α-cristobalite SiO2(101) with 4.9 single silanols per nm², N atom (in CH6AlN2; bonded to 2 H and N, and to Si of the surface) of the adsorbed product of the step O-AlMe2* + N2H4 → O-AlMe(NHNH2)* + CH4 (earlier: AlMe3 monomer binds at O-H and loses Me as CH4), coverage 0.61 per nm² by HSE06 ΔSCF on r2SCAN+rVV10 geometries (remark: its lab check passed, but had no case like this; the product may have lower forms) -> N 1s core-level binding energy (CLBE, from the surface's pre-adsorption vacuum level, aligned to one measured peak) 407.18 eV
hydroxylated (-111) surface of monoclinic ZrO2 with 4.5 bridging OH groups per nm², N atom (bonded to 2 C and Ti, and to Zr of the surface; N-C 1.47 Å, N-Ti 2.05 Å, N-surface Zr 2.38 Å) of intact adsorbed Ti(NMe2)4, surface coverage 0.75 nm⁻² by r2SCAN ΔSCF on r2SCAN+rVV10 geometries (remark: its lab check passed, but had no case like this; a bond of the surface opens) -> N 1s core-level binding energy (CLBE, from the surface's pre-adsorption vacuum level, aligned to one measured peak) 402.54 eV
AlN(10-10) with one NH2 on each surface Al atom and one H on each surface N atom, N atom (in C9H17N2Zr; bonded to 2 C and Zr; accepting an H bond from N; one of 2 alike) of the adsorbed product of the step N-H* + ZrCp(NMe2)3 → N-Zr(C5H5)(NMe2)2* + HNMe2, surface coverage 1.08 nm⁻² by PBEsol ΔSCF on r2SCAN+rVV10 geometries (remark: its lab check passed, but had no case like this; the product may have lower forms) -> N 1s core-level binding energy (CLBE, from the surface's pre-adsorption vacuum level, aligned to one measured peak) 401.42 eV, XPS chemical shift of N 1s from the substrate component 0.48 eV
Si3N4(0001) (β phase, OH: 6.0 nm⁻², NH: 6.0 nm⁻²), N atom (in C8H25N4Zr; bonded to H, 2 C and Zr) of reacted Zr(NMe2)4 (turned into C8H25N4Zr (with H from the slab, on O)), surface coverage 0.67 nm⁻² by HSE06 ΔSCF on r2SCAN+rVV10 geometries (remark: its lab check passed, but had no case like this; the surface is metastable, as it has a lower form; other products may be lower) -> N 1s core-level binding energy (CLBE, from the surface's pre-adsorption vacuum level, aligned to one measured peak) 405.95 eV, XPS chemical shift of N 1s from the substrate component 3.05 eV